Calculations on La4N4NiPd (Cmmm) with DFT-PBEsol yield a V/N of 16.9 Å³ per atom.

Calculations on PdSiTi (P-62m) with DFT (r2SCAN) yield an a-axis length of 6.411 angstrom, a c of 3.730 angstrom, a density ρ of 6.842 g/cc, a mean nearest-neighbour (NN) spacing of 2.507 angstrom and a smallest interatomic separation of 2.420 angstrom.

Calculations on a neutral Al vacancy (next to 4 As) in InAlPAs (Pmm2) (32-atom cell, from the pure elements) with DFT-PBEsol (remark: doubtful) yield a formation energy of 3.88 eV.

With DFT-PBEsol, we obtain for As_Te in Cu2S2SiTe2Zn (Fmm2) (substituted fraction x = 1/8) an energy of substitution of 0.12 eV.

Calculations on neutral V_Ge (site 2 of 5) in GaGe7Ti4 (C2) (48-atom cell, μi = μi(pure element)) with DFT-PBEsol yield a formation energy of 1.16 eV.

With hybrid DFT (HSE06), we obtain for Ba_K in KLa2O6Ta (R3) (substituted fraction x = 1/4) an energy of substitution of -0.41 eV.

Calculations on a NPtV3(100) slab (C2/m) (13.2 Å slab) with DFT (r2SCAN) yield a surface formation energy of 2.66 J m-2.

With DFT (r2SCAN), we obtain for Mg_Li in As2BaLi2 (I4/mmm) (substituted fraction x = 1/18) (remark: doubtful) a theoretical largest gap near EF of 0.208 eV.

Calculations on the (11-20) surface of LaIrAl2 (R3m) (10.9 Å film) with DFT-PBEsol yield a surface formation energy of 1.35 J m-2.

With hybrid DFT (HSE06), we obtain for Bi_Ru in B2 RuV (substituted fraction x = 1/16) a mean density of states in a window of roughly ±0.4 eV centred on EF of 0.784 states/eV per atom.

With DFT (r2SCAN), we obtain for AgCdGaTe3 (Cm) (remark: doubtful: the gap is so narrow that the bands may be inverted) a reciprocal of the direction-averaged inverse hole effective mass of 0.130 mₑ.

Calculations on Ga_Zn in Cu2S4SnZn (Pmn21) (substituted fraction x = 1/4) with DFT-PBEsol yield an energy of substitution of 0.66 eV.

Calculations on Cu2NiTi5 (I4/mmm) with DFT (r2SCAN) (remark: doubtful: the cell and its end members may not have kept one structure) yield an excess enthalpy over a mechanical mixture of Im-3m Ti5Ni3 and Im-3m Ti5Cu3 of 4.510 meV per atom.

Calculations on Sb_Te (site 2 of 3) in STe3Zn4 (R3m) (substituted fraction x = 1/12) with DFT-PBEsol (remark: doubtful: the moment doesn't fit the electron count, so bands are partly filled on this k-mesh) yield a total spin magnetic moment of the cell of 0.555 Bohr magnetons and a highest spin moment of any atom of 0.103 Bohr magnetons.

With SevenNet-l3i5 (machine-learned potential), we obtain for an AlKS2(001) slab (C2/c) (10.1 Å slab) a surface formation energy of 0.45 J m-2.

Calculations on Co2Ge3Si (Pn-3m) with DFT-PBEsol yield an E_f of -0.27 eV per atom.